Simulation summary

Task: estimate the PET-MAD-S 1.6 (machine-learned potential) result for AgGa$_{3}$As$_{2}$S$_{2}$ (#115).
Answer: bulk modulus 63 GPa